Calculated properties

- Nb7Ru (I4/mmm, No. 139): PET-OMat-S (machine-learned potential) shear modulus (Hill average) 38.89 GPa, Young's modulus (Hill average) 109.2 GPa, elastic constant C11 237.2 GPa, elastic constant C12 189.3 GPa, elastic constant C13 141.7 GPa, elastic constant C33 279.8 GPa
- Hf2Ni2GaBi (P-4m2, No. 115), constrained to the Hf2Pt2GaBi lattice: PET-OMat-S+D3(BJ) (machine-learned potential) shear modulus (Hill average) 53.23 GPa, Young's modulus (Hill average) 126.0 GPa, elastic constant C11 133.4 GPa, elastic constant C12 35.70 GPa, elastic constant C13 27.88 GPa, elastic constant C33 148.5 GPa
- Sn2GeSi (R-3m): PET-OMat-S (machine-learned potential) shear modulus (Hill average) 25.82 GPa, Young's modulus (Hill average) 65.32 GPa, elastic constant C11 81.01 GPa, elastic constant C12 28.37 GPa, elastic constant C13 25.44 GPa, elastic constant C33 96.72 GPa
- Ca4Pd3PtZn2 (C2): PET-OMat-S (machine-learned potential) shear modulus (Hill average) 26.11 GPa, Young's modulus (Hill average) 68.76 GPa, Poisson's ratio (Hill average) 0.317, longitudinal speed of sound in a polycrystal 3.978 km/s, transverse speed of sound in a polycrystal 2.061 km/s, elastic Debye temperature 246.0 K